DFT results

An In atom (bonded to 6 O at 2.06 to 2.24 Å) in InGaZnO4 (amorphous, quench rate = 3 K/ps) (defect-free quenched configuration #1) was studied in r²SCAN (remark: such values missed their lab check, which had only other elements; a learned potential made the glass), where its C_Q (e²qQ/h) of ¹¹⁵In equals -191 MHz and its quadrupolar asymmetry equals 0.56.